Simulation summary

Na6AuAgO4 in Cmmm by WC → mean electron effective mass 0.91 electron masses
tetragonal barium metaplumbate in I4/mcm, tetragonal, (100) face, 9.0-Å-thick slab by PBE+D3 → calculated smallest direct gap 0.305 eV
monoclinic Co₂AgNaO₄ in C2/m, monoclinic by HSE → calculated band gap 3.3 eV
SnGe in P63mc, Sb substituting for Ge, 5.56% Sb by GGA-PBE → calculated gap between filled and empty levels 0.000 eV
VSb2 in I4/mcm, (101) surface, 6.3 Å film by GGA-PBEsol → work function 4.4 eV
h-BN-type magnesium oxide, (101̄0) face, 12.1-Å-thick slab by LDA (remark: doubtful: it includes the strain energy of another functional's geometry) → surface energy 1.3 J/m² [experiment: MgO (Fm-3m): surface energy = 1.2 J/m² (single crystal, solid-vapour)]
thallium indium disulfide-II, (112̄0) face, 7.7-Å-thick slab by WC → ionization potential 5.4 eV
monoclinic ordered Ta₀.₅Nb₀.₅As₀.₅P₀.₅ in Pc, monoclinic by r²SCAN → lattice constant a 4.791 Å, lattice constant b 4.798 Å, lattice constant c 6.278 Å
gallium(II) sulfide, Ga-site Pb in a sheet, on 1 of 18 sublattice sites by r²SCAN (remark: doubtful) → net spin moment of the cell 1 μB
cubic TlK₃Cl₄ in Pm3̄m, cubic by GGA-PBEsol → hole mass (harmonic mean over directions) 0.372 m_e, shear modulus (Hill average) 10.70 GPa, Young's modulus (Hill average) 27.84 GPa, highest zone-centre vibration of the computed cell 149.2 cm⁻¹, energy of mixing from KCl and TlCl in the Fm-3m structure -5.675 meV/atom, Poisson's ratio (Hill average) 0.301
rhombohedral ordered Ga₀.₅In₀.₅P₀.₅Sb₀.₅ in R3m, rhombohedral, (112̄0) face, 8.5-Å-thick slab by GGA-PBEsol → mean distance to the nearest neighbour 2.461 Å, distance between the film's outermost nuclei 7.163 Å, shortest distance between two atoms 2.314 Å
1T-TiTe2 in P-3m1, Bi substituting for Te, under -1.6% of biaxial strain in the (0001) plane, 5.56% Bi by LDA → density of states within about 0.4 eV of the Fermi level 0.515 states/eV per atom